Simulation summary

| Compound | Symmetry | System | Method | Electronic DOS in a window of about ±0.2 eV centered on the Fermi energy [states/eV per atom] | Average electron speed at the Fermi level [10⁵ m/s] | Strain energy Es [meV per atom] | Uniaxial stress σ (positive in tension) [GPa] |
|---|---|---|---|---|---|---|---|
| HfZrCN | #156 | +1.2% [1-100] uniaxial strain | PBEsol | 0.323 | 5.022 | 2.203 | 5.002 |